{"formula": "α-quartz silicon dioxide", "case": "pair made of a Mg-on-Si substitution and a C-on-Si substitution, charge -2, atom: Mg with 4 O at 1.89 to 1.93 Å, part of the defect", "xc": "PBEsol ΔSCF on r2SCAN geometries", "remark": "such values missed their lab check, which had only other elements; the frozen core may make Mg's shifts 10 to 20% too large", "Mg 2p XPS chemical shift vs. Mg on the Si site (q = -2) [eV]": 0.50}
{"formula": "MgO", "sg": "Fm-3m", "case": "interstitial H next to interstitial H, charge +1, spin 1/2, about D2h symmetry, nucleus: O with 6 Mg at 2.09 to 2.11 Å, 2.75 Å from the atom with the most spin, mean of 2 alike", "xc": "PBEsol on HSE06 geometries", "remark": "this charge is never the stable one", "¹⁷O isotropic hyperfine coupling constant [MHz]": -9.82, "anisotropic ¹⁷O hyperfine coupling constant b (A∥ = a + 2b) [MHz]": -1.80, "e²qQ/h for ¹⁷O [MHz]": 0.33, "net spin within the atom's Voronoi cell [electrons]": 0.012}
{"formula": "(0001) surface of β-Si₃N₄ bearing 6.0 NH₂ and 6.0 NH per square nanometer", "case": "band of the antisymmetric N-H stretch of weakly hydrogen-bonded NH2 bonded to Si (one mode per cell) at the reacting site after the step N-H* + SiH3(NiPr2) → N-SiH3* + HNiPr2, cell area 1.5 nm²", "xc": "DFT-PBEsol", "remark": "not checked against measurements; the product may have lower forms; rough, from few k-points", "IR intensity per cell summed over both in-plane directions [km/mol]": 39}
{"formula": "Si(110) with a monolayer of H (one on each outermost Si atom)", "case": "etch step (*Si)(*SiH)SiF2 + HF(g) + NH3(g) → (*SiH)SiF3 + *SiH + NH3(g) (HF breaking the Si-Si back bond, with NH3 as the proton's relay; once the site has reacted with 1 HF), 1.25 nm² surface cell", "xc": "r2SCAN+rVV10", "remark": "this method missed its lab check on barriers", "activation barrier (from an intermediate) [eV]": 0.25, "ΔE_TS vs. isolated reactants [eV]": -0.95, "reverse barrier from the adsorbed products [eV]": 1.33, "effective barrier (largest energy rise from an earlier to a later state along the pathway, including desorption) [eV]": 0.30}
{"formula": "cubic indium(III) oxide", "case": "N interstitial defect, charge +1, spin 1, about C1 symmetry, nucleus: In with 6 O at 2.07 to 2.25 Å, 2.94 Å from the atom with the most spin", "xc": "r2SCAN on HSE06 geometries", "e²Qq/h of ¹¹⁵In [MHz]": 241, "net spin within the atom's Voronoi cell [electrons]": 0.011}
{"formula": "BaSnO₃ (perovskite)", "case": "(111) layer biaxially strained by +2%, R3̄c space group", "xc": "DFT-PBEsol", "remark": "not checked against measurements; functionals give different space groups", "strain energy with respect to the stress-free structure [meV per formula unit]": 47.5, "mean biaxial stress (negative if compressive) [GPa]": 5.4}
{"formula": "HfSiO₄ (hafnium orthosilicate)", "sg": "I4₁/amd", "case": "Si vacancy, charge -2, spin 1, about C2 symmetry, nucleus: O with 1 Si at 1.62 Å and 2 Hf at 2.25 to 2.27 Å, 2.22 Å from the atom with the most spin, mean of 2 alike", "xc": "DFT-HSE06", "remark": "this charge is never the stable one", "p contribution to the site's PAW-sphere spin magnetisation [electrons]": 0.068}
{"formula": "YTe₂ (yttrium telluride)", "sg": "P4/nmm", "case": "r2SCAN lattice parameters and atomic positions", "xc": "DFT-PBEsol", "remark": "without dispersion, so weakly bound layers or chains may lie too far apart", "ρλ along the a axis at constant λ [×10⁻¹⁶ Ω m²]": 17.8, "ρ₀λ product along c (constant mean free path approximation) [×10⁻¹⁶ Ω m²]": 877, "resistivity-mean free path product ρλ in the constant-λ approximation (from the orientationally averaged conductivity) [×10⁻¹⁶ Ω m²]": 26.4}